DFT results

CuBe2GaTe4 (space group I-42m) by r²SCAN+rVV10 => √⟨u_c²⟩ of Cu at 298 K 0.109 Å, u_rms,⊥c(Cu, 298 K) 0.112 Å, √⟨u_c²⟩ of Be at 298 K 0.108 Å, u_rms,⊥c(Be, 298 K) 0.108 Å, √⟨u_c²⟩ of Ga at 298 K 0.095 Å, u_rms,⊥c(Ga, 298 K) 0.098 Å
Ca2SnVO6 (space group P2_1/c) by r²SCAN+U => Ca rms displacement from equilibrium along a, ⟨u_a²⟩^(1/2), at 298 K 0.079 Å, u_rms(Ca) along b at 298 K 0.079 Å, √⟨u_c²⟩ of Ca at 298 K 0.082 Å, Sn rms displacement from equilibrium along a, ⟨u_a²⟩^(1/2), at 298 K 0.054 Å, u_rms(Sn) along b at 298 K 0.055 Å, √⟨u_c²⟩ of Sn at 298 K 0.055 Å